First-principles data

amorphous SiO2 with 4.1 OH/nm², reaction O-H* + AlMe2(OiPr) → O-AlMe2* + iPrOH (AlMe2(OiPr) = isopropoxodimethylaluminium) at a full inhibitor layer of bis(dimethylamino)dimethylsilane (bound by SiMe2(NMe2)2 + H* → SiC4H12N* + C2H7N; 2.1 per nm²), 1.45 nm² supercell, gas pressure 10 Pa / transition-state theory on HSE06-D3(BJ)//r2SCAN+rVV10 (remark: not checked against measurements; from a constrained structure, not a true saddle; one patch of a glass that a learned potential made; the slab has a lower form; the top may be a constrained point on the way into the layer; with estimated vibrations) / log10 of the site-normalised net rate (s⁻¹) at 150 °C, parallel reactions not considered 3.8 / log10 of the site-normalised net rate (s⁻¹) at 250 °C, parallel reactions not considered 2.5 / log10 of the site-normalised net rate (s⁻¹) at 350 °C, parallel reactions not considered 1.6
Al3Sc (space group Pm-3m), Hf on Sc's site at the coherent twin boundary on (111) / r2SCAN meta-GGA (remark: not checked against measurements; the reference site may not be converged) / segregation energy at the site closest to the fault plane (negative = bound) 0.068 eV / E_seg at the most stable site near the fault, negative for binding 0.048 eV / Δγ per 1% of sites (dilute random solution estimate) 1.1 mJ/m²